Computed values

With DFT (PBEsol), we obtain for the (110) face of ZrTi$_{2}$CN$_{2}$ (I4mm) (slab thickness = 8.7 Å) an electronic DOS in a window of about ±0.2 eV centered on the Fermi energy of 0.267 states/eV per atom.
Calculations on Nb$_{2}$CN (P-6m2) with DFT-LDA yield an electronic DOS in a window of about ±0.4 eV centered on the Fermi energy of 0.486 states/eV per atom.